Q: What does HSE06 give for tetragonal Ba2TlSbO6 in P4/mmm, No. 123 (P4/mmm order with 67% unlike pairs) (remark: doubtful: it includes the strain energy of another functional's geometry)?
A: The relative energy vs. Fm-3m ordering is 13.53 meV atom⁻¹.

Q: What does SCAN+rVV10 give for Rh2AgGe in Pm-3m (remark: doubtful: it includes the strain energy of another functional's geometry)?
A: The relative energy vs. Fm-3m ordering is -47.19 meV atom⁻¹.

Q: What does HSE06 give for cubic RbK2P in Pm-3m, No. 221 (remark: doubtful: it includes the strain energy of another functional's geometry)?
A: The relative energy vs. Fm-3m ordering is 221.4 meV atom⁻¹.

Q: What does rev-vdW-DF2 give for tetragonal Pt6CuSb in P4/mmm, No. 123 (P4/mmm order with 67% unlike pairs) (remark: doubtful: it includes the strain energy of another functional's geometry)?
A: The relative energy vs. Fm-3m ordering is -19.29 meV atom⁻¹.

Task: estimate the LDA result for tetragonal ZnMoF6 in P4/mmm, No. 123 (P4/mmm order with 33% unlike pairs) (remark: doubtful: it includes the strain energy of another functional's geometry).
Answer: relative energy vs. Fm-3m ordering 151.5 meV atom⁻¹

Q: What does MACE-MPA-0 (machine-learned potential) give for Cs2CdZnF6 in P4/mmm (P4/mmm order with 33% unlike pairs)?
A: The relative energy vs. Fm-3m ordering is 9.480 meV atom⁻¹.

Task: estimate the MS0 result for tetragonal ZrCo2Al in P4/mmm, No. 123 (P4/mmm order with 33% unlike pairs) (remark: doubtful: it includes the strain energy of another functional's geometry).
Answer: relative energy vs. Fm-3m ordering 270.6 meV atom⁻¹

Task: estimate the r2SCAN result for tetragonal Pb2AlTaO6 in P4/mmm, No. 123 (P4/mmm order with 67% unlike pairs).
Answer: relative energy vs. Fm-3m ordering 41.93 meV atom⁻¹

Q: What does PET-OMat-S (machine-learned potential) give for tetragonal Ba2ScSnO6 in P4/mmm, No. 123 (P4/mmm order with 67% unlike pairs)?
A: The relative energy vs. Fm-3m ordering is 9.100 meV atom⁻¹.

Q: What does MACE-MPA-0 (machine-learned potential) give for tetragonal Ba2LuBiO6 in P4/mmm, No. 123 (P4/mmm order with 67% unlike pairs)?
A: The relative energy vs. Fm-3m ordering is 47.15 meV atom⁻¹.

Q: What does PET-OMAD-S (machine-learned potential) give for K2HfTaO6 in P4/mmm (P4/mmm order with 67% unlike pairs)?
A: The relative energy vs. Fm-3m ordering is 7.918 meV atom⁻¹.

Task: estimate the HISS result for MgZrF6 in P4/mmm (P4/mmm order with 33% unlike pairs) (remark: doubtful: it includes the strain energy of another functional's geometry).
Answer: relative energy vs. Fm-3m ordering 294.5 meV atom⁻¹